DFT results

With GGA-PBEsol, we obtain for a (001)-oriented surface of BaPt4B4 (I4/m, no. 87) (3.5 Å film) a near-Fermi-level density of states (DOS, window half-width ≈ 0.2 eV) of 0.291 states/eV per atom.

With r²SCAN, we obtain for CoPt2Ni3 (Cm) a near-Fermi-level density of states (DOS, window half-width ≈ 0.2 eV) of 0.784 states/eV per atom, a spin polarisation of the electronic states near the Fermi level of -63.09 % and a highest spin moment of any atom of 2.084 Bohr magnetons.